First-principles data

RPBE//rev-vdW-DF2 gives the decomposition of chemisorbed or physisorbed AlCl3 to surface-bound AlCl2 and Cl on Al/Ni-terminated NiAl(110) an activation energy from the adsorbed reactant of 0.47 eV and an E_a,app (from the gas-phase reactant) of -0.32 eV. rev-vdW-DF2 predicts that an ordered monolayer of the thiol C8H18S (R-SH → RS* + ½ H2, R = octyl) on (111) face of bare iridium (remark: not checked against measurements; a thicker slab probably binds a little more strongly; a small difference, which magnifies errors) has a reaction energy per additional molecule as coverage goes from 3.93 to 4.49 nm⁻² (negative if favourable) of -2.0 eV and a reaction energy per additional molecule as coverage goes from 4.49 to 5.24 nm⁻² (negative if favourable) of -1.3 eV. rev-vdW-DF2//r2SCAN+rVV10 gives the reaction [C2H3O2]* + Ru(acac)2(CO)2 → [C2H3O2]Ru(acac)2(CO)* + CO (Ru(acac)2(CO)2 = bis(acetylacetonato)dicarbonylruthenium) at a full inhibitor layer of acetic acid (bound by AcOH + OH* → C2H3O2* + H2O; 3.4 per nm²), less one molecule per cell, on amorphous SiO2 surface bearing 4.1 OH groups per nm² (1.45 nm² cell) (remark: not checked against measurements; one patch of a glass that a learned potential made; the separated products may be too high; the slab has a lower form) an overall energy change of reaction from isolated reactants to isolated products of 0.62 eV. r2SCAN+rVV10 gives the etch step *WO2 + *F → WO2F(g) (the W is an adatom, and takes F from the terrace) on W(110) with a terrace F coverage of 3.5 nm⁻² (1.13 nm² cell) a zero-point correction to the activation barrier of -0.01 eV. DFT (r2SCAN) gives an O atom (bonded to 3 In; 3.81 Å from the defect) at an O vacancy (charge 0; the missing O was bonded to 2 In and 1 Ga; nearest metals Ga at 1.7 Å, In at 1.9 Å, In at 2.7 Å, In at 3.5 Å and In at 3.6 Å) in InGaZnO4 (amorphous) (remark: such values missed their lab check; a learned potential made the glass) a nuclear quadrupole coupling constant C_Q of ¹⁷O of 4.54 MHz and a η (EFG) of 0.60. r2SCAN+rVV10 gives wurtzite Zn0.67Mg0.33O:Ti with 2.08% cation-site substitution and 2.08% of cation sites vacant for charge compensation (stress-free, one quasi-random Zn30Mg16TiO48 cell, lowest unconstrained path found for polarization reversal in 48 formula units) a V/N_cation at the transition state of 22.67 Å³, a c/a at the transition state of 1.362 and a computed band-gap energy (at the transition state) of 2.04 eV. r2SCAN+rVV10 gives a parallel bilayer of GaSe in AbbA BccB stacking (sites lettered from the bottom, anions in capitals, doped by two symmetric gates, carriers at 300 K, atoms held fixed, steps are vacuum above minus below, each extrapolated to the plane midway between the outermost atoms) (remark: this method missed its lab check) an electrostatic potential step at p = 3×10¹³ cm⁻² of -11.2 mV, an electrostatic potential step at p = 1×10¹³ cm⁻² of -14.9 mV, an electrostatic potential step at p = 0.3×10¹³ cm⁻² of -16.8 mV, a step in electrostatic potential with no mobile charge carriers of -17.7 mV, a ΔV at n_e = 0.3×10¹³ cm⁻² of -14.3 mV and a ΔV at n_e = 1×10¹³ cm⁻² of -7.4 mV. hybrid DFT (HSE06) gives the complex formed by an O-site vacancy and N incorporated on the O sublattice (V_O–N_O) in beta-gallium(III) oxide in C2/m (charge 0, spin 1/2, on the O site with 3 Ga at a mean 1.91 Å and the O site with 4 Ga at a mean 2.01 Å, about Cs symmetry, nucleus: O with 3 Ga at 1.84 to 1.94 Å, 3.48 Å from the atom with the most spin, mean of 2 alike) (remark: this charge is never the stable one) a ¹⁷O hyperfine coupling (A_xx + A_yy + A_zz)/3 of -7.95 MHz, an anisotropic ¹⁷O hyperfine coupling constant b (A∥ = a + 2b) of -1.38 MHz, a ¹⁷O quadrupolar coupling constant C_Q of 6.64 MHz, a quadrupole asymmetry parameter of 0.03, a spin-up minus spin-down electron count in the atom's Voronoi cell of 0.012 electrons and a net s-electron spin within the atom's projector augmented-wave sphere of 0.001 electrons. optB86b-vdW gives R-type 2L-MoSe2 in a sliding-induced stacking transition from AbA BcB to AbA CaC (under a vertical pressure of 8 GPa, sites lettered from the bottom, anions in capitals) (remark: not checked against measurements; sensitive to the choice of valence shells) an energy barrier to lateral sliding of the layers of 66.76 meV per unit cell, an energy barrier per unit area for interlayer sliding of 7.117 meV/Å^2 and a theoretical shear strength for interlayer slip of 1872 MPa. scalar-relativistic Hartree-Fock predicts that the isolated neutral Ca–Kr diatomic system (lowest electronic state found, relative to the separate atoms) (remark: not checked against measurements) has an interaction potential at an internuclear distance of 2 Å of 5.940 eV, an interaction potential at an internuclear distance of 2.2 Å of 3.269 eV, an interaction potential at an internuclear distance of 2.4 Å of 1.899 eV, an interaction potential at an internuclear distance of 2.6 Å of 1.191 eV, an interaction potential at an internuclear distance of 2.8 Å of 0.808 eV and an interaction potential at an internuclear distance of 3 Å of 0.582 eV. rev-vdW-DF2 predicts that the band of the O-H stretch of hydrogen-bonded OH bonded to two Al and Hf (one mode per cell) at the reacting site after the step O-H* + Hf(OMe)4 → O-Hf(OMe)3* + MeOH on surface-hydroxylated α-Al2O3(0001) with bridge-bonded OH at an areal density of 15.3 nm⁻² (1.4 nm² cell) (remark: such values missed their lab check in r2SCAN+rVV10; the product may have lower forms) has an ω_harm of 3478 cm⁻¹. PBEsol ΔSCF on r2SCAN+rVV10 geometries gives a surface Ru atom (bonded to 9 Ru, and to Si of the adsorbate; 1.2 Å below the adsorbate-free surface's top heavy atom) beside reacted SiBr4 (split into Br2Si (on O and Ru) and 2 × Br (on Ru)) on Ru(0001) surface with a 1/4 ML p(2×2) oxygen adlayer in hcp hollow sites (coverage 0.99 per nm²) (remark: its lab check passed, but had no case like this; other products may be lower) a Ru 3d5/2 BE (vs. E_F, one-point calibration to experiment) of 279.70 eV and a Ru 3d5/2 relative binding energy (substrate line set to zero) of -0.29 eV. rev-vdW-DF2 gives CH2CHCH2(ads) on NiSi(111) with Ni/Si termination a total net Bader charge summed over the adsorbate atoms of -1.73 e, a Δφ on adsorption at 1.16 nm² per adsorbate of -0.40 eV and a highest harmonic vibrational frequency of the adsorbate of 2984 cm⁻¹. r2SCAN+rVV10//rev-vdW-DF2 gives CH3CH(CH3)NC(CH3)(O)NCH(CH3)CH3(ads) → CH3CH(CH3)NC(CH3)(O)NC(CH3)CH3(ads) + H(ads) on the Co(0001) surface (remark: the same calculation in rev-vdW-DF2 missed its lab check) an activation energy from the adsorbed reactant of 0.48 eV. rev-vdW-DF2//r2SCAN+rVV10 predicts that the reaction Ru(dmbd)(CO)3 → Ru(CO)3* + dmbd* (Ru(dmbd)(CO)3 = tricarbonyl(2,3-dimethylbutadiene)ruthenium) at a full inhibitor layer of ethanol (bound by EtOH → C2H5O* + ½ H2; 6.7 per nm²), less one molecule per cell, on TiN(100) (clean surface) (1.78 nm² cell) (remark: not checked against measurements) has a reaction energy before product desorption, relative to the separated reactants of 1.65 eV. hybrid DFT (HSE06) predicts that Re in an interstitial position (Re_i) in diamond cubic silicon in Fd-3m (charge -1, spin 1, about Td symmetry, nucleus: Re with 10 Si at 2.46 to 2.71 Å, part of the defect and with the most spin) (remark: transition-metal guests' couplings missed their lab check; sensitive to the k-mesh; the orbital term is left out, and may be large) has an isotropic ¹⁸⁷Re hyperfine coupling a of -60.9 MHz and an axial ¹⁸⁷Re hyperfine coupling b (A∥ = a + 2b) of 0.00 MHz. DFT (r2SCAN) gives an In atom (bonded to 6 O; 3.24 Å from the defect) at an O vacancy holding one H (charge +1; as H on metal; the missing O was bonded to 3 In; nearest metals In at 2.0 Å, In at 2.1 Å, In at 2.2 Å, In at 3.2 Å and Ga at 3.6 Å) in a-InGaZnO (In:Ga:Zn = 3:1:1) (remark: not checked against measurements; a learned potential made the glass; without the cell's charged background, about 0.2 eV higher per unit of positive charge; with the core hole its sign may differ) an initial-state chemical shift of the In 1s binding energy from its mean in the defect-free film of -0.11 eV and an initial-state In 1s core-level binding energy shift relative to the same atom in the defect-free structure of 0.03 eV. HSE06 on r2SCAN geometries gives an O atom (bonded to 3 In and 1 Zn; to 2 In, 1 Ga and 1 Zn without the defect; 2.71 Å from the defect) at an O vacancy (charge +2; the missing O was bonded to 3 In and 1 Zn; nearest metals In at 2.2 Å, In at 2.2 Å, In at 2.4 Å, Zn at 2.9 Å and In at 3.6 Å) in a-InGaZnO (In:Ga:Zn = 2:1:1) (remark: such values missed their lab check; a learned potential made the glass; includes a lasting rearrangement of the glass) a nuclear quadrupole coupling constant C_Q of ¹⁷O of 2.24 MHz. r2SCAN on r2SCAN+rVV10 geometries gives intact adsorbed AlMe3 on monoclinic HfO2(-111) hydroxylated to 2.3 bridged and 2.3 terminal OH groups/nm² (coverage 0.76 per nm²) a vacuum-level shift upon adsorption (vs. the adsorbate-free surface) of 0.16 eV. scalar-relativistic Hartree-Fock gives the isolated neutral Cd–Sb diatomic system (lowest electronic state found, relative to the separate atoms) (remark: not checked against measurements) an interaction potential at an internuclear distance of 1.4 Å of 52.25 eV, an interaction potential at an internuclear distance of 1.5 Å of 35.01 eV, an interaction potential at an internuclear distance of 1.6 Å of 23.79 eV, an interaction potential at an internuclear distance of 1.8 Å of 11.38 eV, an interaction potential at an internuclear distance of 2 Å of 5.680 eV and an interaction potential at an internuclear distance of 2.2 Å of 2.738 eV. transition-state theory on r2SCAN+rVV10 (no better than guessing on published processes) predicts that the initial uptake of HfCl4 after the inhibitor dichlorodimethylsilane (100 Pa; a full layer wherever it stays) on bare W(110) vs. amorphous Si3N4 (4.3 nm⁻² NH2, 4.3 nm⁻² NH) (precursor at 10 Pa) (remark: this method missed its lab check on sticking probabilities; first steps on ideal surfaces, not a film's selectivity; one patch of a glass that a learned potential made; the limits are for a further step that takes 1 s or no time; the slab has a lower form; this approach missed its lab check on selectivity; uptake on W(110) is rough) has a log10 uptake-rate ratio, W(110) over Si3N4, at 150 °C (lower bound) of 6.1, a log10 uptake-rate ratio, W(110) over Si3N4, at 250 °C (lower bound) of 2.7, a log10 uptake-rate ratio, W(110) over Si3N4, at 350 °C (lower bound) of 0.5, an upper bound for the uptake rate on W(110) relative to that on Si3N4, as log10, at 150 °C of 14.4, an upper bound for the uptake rate on W(110) relative to that on Si3N4, as log10, at 250 °C of 12.9 and an upper bound for the uptake rate on W(110) relative to that on Si3N4, as log10, at 350 °C of 11.8. ωB97X-D3(BJ) predicts that gaseous V(NH2)⁻ (quartet, anion of: amidovanadium) has a zero-point energy of 0.622 eV. rev-vdW-DF2 predicts that the reaction AlBr* → Al* + Br* on Al-terminated γ-TiAl(110) (remark: this method missed its lab check) has an activation energy from the adsorbed reactant of 0.87 eV and an E_a,app (from the gas-phase reactant) of -1.50 eV. PBE0-D3(BJ)//ωB97X-D3(BJ) gives the gas-phase ion-pair formation e⁻ + AlMe2Et → AlMe2⁺ + C2H5⁻ + e⁻ (remark: not checked against measurements) a thermodynamic energy threshold E_thr at 0 K of 9.69 eV. ωB97M-V//ωB97X-D3(BJ) predicts that the gas-phase dissociation Co(O2CH)⁻ (rearranged) → Co + O2CH⁻ (remark: not checked against measurements) has a fragmentation energy at 0 K of 1.90 eV. DFT (r2SCAN) gives Cl incorporated on the P sublattice (Cl_P) in zinc-blende aluminium phosphide a number of unpaired spins in charge state +2 of 0.0, a number of unpaired spins in charge state +1 of 1, a number of unpaired spins in charge state 0 of 0.0 and a μ_Cl in the PAW sphere at defect charge state q = +1 of 0.02 Bohr magnetons. LC-ωPBE-D3(BJ)/SMD//B3LYP-D4 with no outer waters and a literature proton hydration energy predicts that the aqueous equilibrium [Al(C2H3O2)(H2O)5]²⁺ ⇌ [Al(C2H3O2)(OH)(H2O)4]⁺ + H⁺ (ligand, in any protonation state: acetate) (remark: the same calculation in ωB97M-V/SMD missed its lab check; the method's mean absolute error on like measurements is 4.1 log units) has a pKa (25 °C) of 2.8. optB86b-vdW on r2SCAN geometries predicts that Cu in solid solution in zirconium diboride (ZrB2) in P6/mmm (rich limits set by the pure elements or spontaneous vacancies, ignoring other compounds) (remark: the same calculation in r2SCAN missed its lab check; may not be converged with the cell's size; this route is in doubt) has an activation energy for Zr-vacancy-mediated diffusion at equilibrium under Zr-rich conditions, referenced to the most stable site of 13.63 eV and an equilibrium activation energy for diffusion by the Zr vacancy mechanism, relative to its most stable site (B-rich limit) of 6.46 eV. r2SCAN ΔSCF gives a W atom (bonded to 3 O at 2.15 to 2.49 Å and 8 W at 2.64 to 3.39 Å; 0.3 Å outside the electrode's outer plane) in a stack of W(110)/a-HfO2/W(110) (+6.2 O/nm²) (remark: atoms' shifts narrowly missed their lab check; one small model of the interface; the stack has a lower, rebuilt form) a W 4f7/2 BE (vs. E_F, calibrated to one measured line) of 31.75 eV and a shift in W 4f binding energy from its average over the electrode's interior tungsten atoms of 0.67 eV. rev-vdW-DF2 predicts that Ni(tmeda)Cl adsorbed on Ni-terminated δ-Ni2Si(100) (axes b < a < c) (tmeda: tetramethylethylenediamine) (remark: this method missed its lab check; some starts fell apart, so it may be short-lived) has a ΔE_form, energy zero set by solid Ni and CH4, NH3, HCl and H2 gases of 2.42 eV. LAK + a wind-force scattering model predicts that the exchange of a solute Al atom with a neighboring Rh vacancy in rhodium metal (Rh) in Fm-3m (2.69 Å jump with fractional vector 0, 0.5, 0.5) (remark: the same calculation in r2SCAN missed its lab check; its sign is often wrong in transition metals) has an electron-wind coefficient K = Z*_wind ρ for current along the jump (negative for a push along the electron flow) of 47 micro-ohm cm. scalar-relativistic MP2 gives an isolated pair of neutral Be and Os atoms (lowest electronic state found, relative to the separate atoms) (remark: not checked against measurements) an interaction potential at an internuclear distance of 0.15 Å of 8881.4 eV, an interaction potential at an internuclear distance of 0.2 Å of 4889.1 eV, an interaction potential at an internuclear distance of 0.25 Å of 2975.5 eV, an interaction potential at an internuclear distance of 0.3 Å of 1945.9 eV, an interaction potential at an internuclear distance of 0.35 Å of 1325.4 eV and an interaction potential at an internuclear distance of 0.4 Å of 924.5 eV.